Simulation summary

PBE predicts that a (001)-oriented surface of face-centered cubic cobalt (15.8-Å-thick slab) has a magnetic moment of 1.71 μB/atom. HSE06 gives a sheet of CrOBr a magnetic moment of 1.00 μB/atom. PBEsol gives a (101)-oriented surface of tetragonal CsFe₂As₂ in I4/mmm (10.8-Å-thick slab) a magnetic moment of 0.48 μB/atom. rVV10 predicts that a sheet of VCr2Se2Te4 in C2/m (1 layer) has a magnetic moment of 0.61 μB/atom. PBE gives tetragonal Mn₂CoGaN in P4/mmm a magnetic moment of 0.57 μB/atom. LDA predicts that the (101) surface of TiBrCl in P4/nmm (10.8 Å film) has a magnetic moment of 0.67 μB/atom. PBE predicts that a (100)-oriented surface of monoclinic FeNi₄ in C2/m (3.6-Å-thick slab) has a magnetic moment of 1.10 μB/atom. LDA predicts that an ultrathin sheet of monoclinic VSnS₄ in P2/m (2L) has a magnetic moment of 0.11 μB/atom. PBEsol gives FeW3 in Fm-3m a magnetic moment of 0.46 μB/atom. PBE gives a (001)-oriented surface of orthorhombic iron monoboride in Cmcm (8.9-Å-thick slab) a magnetic moment of 0.67 μB/atom. PBEsol gives a (100)-oriented surface of D022 vanadium trialuminide in I4/mmm (3.7-Å-thick slab) a magnetic moment of 0.38 μB/atom. vdW-DF predicts that cubic Mn₂RuGe in F4̄3m (remark: doubtful) has a magnetic moment of 0.50 μB/atom.